DFT results

Crystal, Space group, System, Theory, Density of states N(E) averaged over approximately E_F ± 0.4 eV [states/eV per atom]
tetragonal Au1 Ru2 Ti3, P4/mmm, -, DFT-LDA, 0.778
orthorhombic Ge1 Sn1 Te3, Ima2, -, r²SCAN, 0.263
Ti2C, I41/amd, "K substituting for Ti, 1 in 16", HSE, 0.403
tetragonal Al1 Cu1 Pt2, P4/mmm, "Sn incorporated on the Pt sublattice, site fraction 1/16", HISS, 0.200